Within r2SCAN on HSE06 geometries, Ag on the Si site (AgSi) in 3C-silicon carbide (3C polytype, charge +1, spin 1, about C3v symmetry, nucleus: C with 3 Si at 1.88 Å and 1 Ag at 2.13 Å, 3.45 Å from the atom with the most spin) is found to have a local spin population from Voronoi analysis of 0.000 electrons.